Computed values

* amorphous InGaZnO$_{4}$ quenched at 270 K/ps, In atom (bonded to 5 O; 3.14 Å from the defect) at an O vacancy (charge +2; the missing O was bonded to 1 In, 1 Ga and 1 Zn; nearest metals In at 2.6 Å, Zn at 2.7 Å, Zn at 2.8 Å, Ga at 2.9 Å and In at 3.1 Å): LAK on r2SCAN geometries (remark: such values missed their lab check, which had only other elements; a learned potential made the glass; includes a lasting rearrangement of the glass) indium-115 quadrupolar coupling C_Q 202 MHz